Crystal; Symmetry; System; Theory; Result
BaTiPb2O6; P4mm; -; DFT (r2SCAN); orientationally averaged effective hole mass (harmonic average) 1.653 m₀
perovskite AlTi3N; -; +3% (111) biaxial strain; DFT-PBEsol; cell volume per atom 14.1 A^3/atom